r2SCAN run on Ba4GaBi in C2/c finished: resistivity times mean free path along worst axis = 124 ×10⁻¹⁶ Ω m², spin polarisation of current = 9 %
r2SCAN run on Cs₃ZnF₆ in C2/m finished: resistivity times mean free path along worst axis = 51.4 ×10⁻¹⁶ Ω m², spin polarisation of current = -100 %